Simulation summary

When TiSi$_{2}$O$_{6}$ (C2, no. 5) (uniaxially strained by +2.4% along [010]) is calculated with PBEsol (remark: doubtful), the CBM effective mass is 4.60 mₑ.